Calculated properties

- monoclinic HfO2 (P21/c), yttrium-on-hafnium substitution neighboring lithium in an interstitial position, charge -1, spin 1/2, about C1 symmetry, nucleus: Hf with 7 O at 2.05 to 2.26 Å, 5.62 Å from the atom with the most spin: PBEsol on HSE06 geometries (remark: this charge is never the stable one) net spin within the atom's Voronoi cell 0.015 electrons
- NbSi2 (P6222), C bound to the Nb vacancy, nearest neighbors of C: 4 Si: r2SCAN ħω_min of the three C normal modes (frozen host) 53 meV, C LVM energy (middle of 3 modes, fixed host) 60 meV, ħω_max of the three C modes (fixed host) 70 meV
- wurtzite AlN (P63mc), Tc on Al's site, charge +1, spin 1/2, about Cs symmetry, nucleus: Al with 4 N at 1.86 to 1.92 Å, 3.14 Å from the atom with the most spin, mean of 2 alike: r2SCAN on HSE06 geometries (remark: the isotropic part lacks core polarization) isotropic ²⁷Al HFCC 8.88 MHz, ²⁷Al anisotropic hyperfine constant b (A∥ = a + 2b) 1.26 MHz
- (101) surface of α-cristobalite SiO2 with 4.9 Q³ silanols/nm², band of the O-H stretch of hydrogen-bonded OH bonded to Hf and Si (one mode per cell) at the reacting site before the step O-HfCl3* + iPrOH → O-HfCl2(OiPr)* + HCl (earlier: HfCl4 binds at O-H and loses Cl as HCl), simulation cell of 1.6 nm²: rev-vdW-DF2 (remark: not checked against measurements) IR intensity per cell with the field normal to the surface 1.0 km/mol
- InGaZnO4 (P2/m), lithium-on-zinc substitution neighboring fluorine in an interstitial position, cation-ordered structure, total magnetic moment 3 μB for q = +1 and 2 μB for q = 0, metastable configuration at q = 0: HISS (remark: the same atoms are lower as another defect) mass-weighted displacement ΔQ between charge states +1 and 0 4.27 amu^½ Å, largest atom displacement on changing charge state, +1/0 0.32 angstrom
- gaseous MgPhCl, name: chloro(phenyl)magnesium: binary-encounter-Bethe (BEB) theory on Hartree-Fock orbitals with an ωB97M-V threshold (remark: not checked against measurements) total electron-impact ionization cross section at 70 eV 18.4 Å², total electron-impact ionization cross section at 100 eV 17.6 Å², total electron-impact ionization cross section at 200 eV 13.7 Å², total electron-impact ionization cross section at 500 eV 7.87 Å², total electron-impact ionization cross section at 1000 eV 4.74 Å²
- rutile TiO2 (P42/mnm), palladium-on-titanium substitution, spin-polarized, total moment 1 μB at charge state -1 and 2 μB at charge state -2: HISS (remark: depends on the cell's size; this method missed its lab check) (−/2−) double acceptor level above the valence band 2.43 eV, (−/2−) double acceptor level below the conduction band 1.73 eV
- regular Al-O bond near the interface of Al2SiO5-covered GaN(0001), 1.1 Å into the amorphous Al2SiO5 from interface 2, the N face, (000-1), of GaN against Al2SiO5, total charge 0, reaction: Al-O + H2 → Al-H + H-O: r2SCAN + transition-state theory with a kT/h prefactor (remark: one path at one site in one model; the bonds that change differ from those named; the products have a lower arrangement; not checked against measurements) log10 kr (s⁻¹, ZPE-corrected, T = 125 °C) 5.0, log10 kr (s⁻¹, ZPE-corrected, T = 400 °C) 8.4
- amorphous phase of In-Ga-Zn-O with 3:2:1 cation stoichiometry, hydroxyl's O at interstitial H (charge +1): r2SCAN with half a core hole (remark: such values missed their lab check; a learned potential made the glass; some sites include a lasting rearrangement of the glass) photon energy at which the O K-edge cross-section first reaches 0.25 Mb, averaged over the 8 sites bonded to 2 In and 1 Ga (1 eV broadening, calibrated to the measured ZnO peak) 533.63 eV, photon energy at which the O K-edge cross-section first reaches 0.25 Mb, averaged over the 4 sites bonded to 2 In and 1 Zn (1 eV broadening, calibrated to the measured ZnO peak) 533.17 eV, photon energy at which the O K-edge cross-section first reaches 0.25 Mb, averaged over the 5 sites bonded to 1 In and 1 Ga (1 eV broadening, calibrated to the measured ZnO peak) 533.71 eV, O K-edge XAS centroid (528–548 eV, 1 eV broadening, calibrated to the measured ZnO peak, averaged over 32 sites) 540.07 eV, O K-edge absorption centroid (528–548 eV, 1 eV broadening, calibrated to the measured ZnO peak, minimum over 32 sites) 539.67 eV, normalized first moment of the O K-edge XAS over 528–548 eV (1 eV broadening, energy axis aligned to the experimental ZnO peak, highest of 32 sites) 540.67 eV
- amorphous Ga-Zn-O with Ga:Zn = 2:1, O atom (bonded to 2 Ga and 2 Zn; 2.98 Å from the defect) at an O vacancy (charge +2; the missing O was bonded to 3 Ga; nearest metals Ga at 2.1 Å, Ga at 2.1 Å, Ga at 2.6 Å, Ga at 2.8 Å and Zn at 2.9 Å): LAK on r2SCAN geometries (remark: such values missed their lab check; a learned potential made the glass) ¹⁷O QCC (C_Q) 2.17 MHz
- free monolayer of h-BN, one impact of a neutral 50 eV Ar atom, incident at 75° from the normal, on a line that passes 1.75 Å from N at the top and 1.78 Å from B at the top, slab at 0 K: r2SCAN molecular dynamics (remark: not checked against measurements; one trajectory, not a mean) final kinetic energy of the scattered Ar atom 45.53 eV, reflected Ar energy as a percentage of its incident energy 91.1 %, Ar reflection angle (from the surface normal) 76 deg, angle through which the reflected Ar projectile is deflected from its original direction 29 deg
- perovskite CaTiO3:Na,Nb (1 Na_Ca + 1 Nb_Ti per 8 f.u.), SQS, no configurational averaging, zero stress, space group: P1, pseudocubic axes: a ≤ b ≤ c: PBEsol on r2SCAN+rVV10 geometries (remark: not checked against measurements) site-averaged aa component of the O Born effective charge tensor -3.10 e, average Born effective charge of O along the b axis -3.07 e, average Born effective charge of O along the c axis -3.03 e
- clean Ta(110), band of the skeletal bend at CH bonded to two C and Ru (mixed with the skeletal bend at Ru bonded to five C and four Ta; bend of CH bonded to two C and Ru; the higher in wavenumber of 2 such; 2 modes per cell) at the reacting site after the step RuCp2 → Ru(C5H5)* + C5H5*, simulation cell of 1.2 nm²: PBEsol (remark: not checked against measurements; the product may have lower forms) IR intensity per cell with the field normal to the surface 0.1 km/mol
- Ba- and Ta-codoped o-Hf0.5Zr0.5O2 (Pca2₁), Ba at 6.25% and Ta at 12.5% of the cation sublattice, zero stress, single Hf13Zr13Ta4Ba2O64 SQS, homogeneous polarization switching via the tetragonal phase: PBEsol (remark: the same calculation in r2SCAN+rVV10 missed its lab check; real films switch at far lower fields) intrinsic Ec from the steepest slope of the path (forward) 10.9 MV/cm, intrinsic coercive field for backward switching, from the steepest slope of the energy path 13.2 MV/cm
- C_O with added H near the a-Al2O3/a-In3GaZn2O8 interface, a-Al2O3 side of interface 1, d = 0.3 Å: r2SCAN (remark: one site in one model; one charge is only metastable; the glass itself may hold the carrier; includes a wider rearrangement of the stack; its depth differs with its charge; the same calculation in HSE06 missed its lab check) ε(+3/-1) − E_VBM, a-In3GaZn2O8 2.02 eV, ε(+2/+1) − E_VBM, a-In3GaZn2O8 1.59 eV
- cleavage of CO2* into CO* and O* on Ir(111) with 7.8 CO per nm² preadsorbed, A = 1.03 nm²: rev-vdW-DF2 (remark: this method missed its lab check on clean surfaces' barriers; the layer rearranges into a higher form than its reference, and a lower one may exist) forward activation barrier from the adsorbed reactant 0.97 eV, reverse activation energy relative to the separately adsorbed products 1.00 eV, ETS − E(gas-phase reactant) 0.81 eV, ΔΔE_TS (covered − clean, each vs. gas phase) 0.49 eV
- Zr(NMe2)4 adsorbed on bare In0.5Ga0.5As(110), molecular adsorption, coverage 0.51 nm⁻²: r2SCAN+rVV10 (remark: the alloy is an ordered stand-in) total Bader charge summed over the adsorbate atoms, net of nuclear charge 0.13 e, adsorption-induced change in vacuum level, ΔE_vac -0.92 eV
- GaN, lithium-on-gallium substitution neighboring a magnesium-on-gallium substitution, charge -1, spin 1, about Cs symmetry, nucleus: Ga with 4 N at 1.95 Å, 5.99 Å from the atom with the most spin: r2SCAN on HSE06 geometries CQ(⁶⁹Ga) 0.38 MHz, net spin within the atom's Voronoi cell -0.002 electrons
- Rh(acac) adsorbed on Rh(100), acac: acetylacetonate: rev-vdW-DF2 q_Bader(ads) -0.44 e, work function shift on adsorption at 1 adsorbate per 1.16 nm² -0.47 eV, highest unscaled harmonic adsorbate frequency ω_max 3043 cm⁻¹
- Zn2SnO4 (P4122) with W on 6.25% of the Zn sites (1.5×10²¹ cm⁻³), periodic array of neutral dopants, site beside 6 O, at the undoped r2SCAN lattice, site symmetry 2, no spin-orbit coupling: HSE06 on r2SCAN geometries (remark: not checked against measurements) change in VBM energy due to doping, with the host atom cores as reference -0.093 eV, unfolded spectral weight of the valence band maximum 84 %, W contribution to the valence band maximum 0.3 %, EC(doped) − EC(undoped) with the host cores aligned -0.151 eV, Bloch character retained by the conduction band edge 81 %, percentage contribution of tungsten to the conduction band minimum (CBM) 9.7 %
- the reaction Cu(P(CH3)3)(acac)* → Cu(acac)* + P(CH3)3* on Al-terminated θ-CuAl2(001) precovered with 5.5 C2H5 per nm², 1.83 nm² cell, acac: acetylacetonate: harmonic transition-state theory on rev-vdW-DF2 (remark: this method missed its lab check on clean surfaces' barriers; the surface itself rearranges; an adsorbed state may be short-lived; it may split as it lands; the layer rearranges into a higher form than its reference, and a lower one may exist; a lower path, on which other bonds change too, may exist; may be too fast, as any rise to the separated fragments isn't counted) log10 k_fwd (s⁻¹) at 200 °C 1.7, log10 k_fwd (s⁻¹) at 300 °C 3.0, log10 k_fwd (s⁻¹) at 400 °C 3.8
- HCHO* → CH2* + O* reaction on toluene-precovered (1.1 toluene/nm²) Mo(110), A = 1.75 nm²: rev-vdW-DF2 (remark: not checked against measurements) ΔE_rxn (species adsorbed separately) -1.53 eV
- free-standing (101) slab of tetragonal (P42/nmc) ZrO2 with 6 cation layers, indexed on a 3.6 × 3.6 × 5.2 Å cell, with 2 H2O taken up on each face, doped with 2 La for Zr and 1 O vacancy per 45 Å² cell, dopants in the second cation layer: r2SCAN on r2SCAN+rVV10 geometries (remark: the same calculation in r2SCAN+rVV10 missed its lab check; includes a lasting rearrangement of the host) dopant segregation energy (mid-film reference, negative when segregation is favored) -0.227 eV per La
- pristine NiSi(010) in the Pnma setting with b as the smallest lattice parameter, surface Ni atom (bonded to 4 Si, and to N of the adsorbate; 0.4 Å above the adsorbate-free surface's top heavy atom) beside intact adsorbed Hf(NEtMe)4, surface coverage 0.44 nm⁻²: PBEsol ΔSCF on r2SCAN+rVV10 geometries (remark: its lab check passed, but had no case like this; the thin slab distorts; the surface is metastable, as it has a lower form; its calibration, in a metal, may not carry over) Ni 2p3/2 core-level binding energy (CLBE, Fermi-level reference, aligned to one measured peak) 853.06 eV